{"compound": "non-crystalline InGaZnO4 formed by cooling at 3 kelvin per picosecond", "system": "O atom (bonded to 2 In, 1 Ga and 1 Zn; 3.05 Å from the defect) at interstitial H (charge +1; as a hydroxyl; nearest metals Zn at 2.4 Å, In at 2.6 Å, In at 2.7 Å, Zn at 2.9 Å and Zn at 3.0 Å)", "method": "DFT-r2SCAN", "remark": "such values missed their lab check; a learned potential made the glass", "¹⁷O quadrupole coupling C_Q (eQV_zz/h) [MHz]": 1.85, "η (EFG)": 0.23}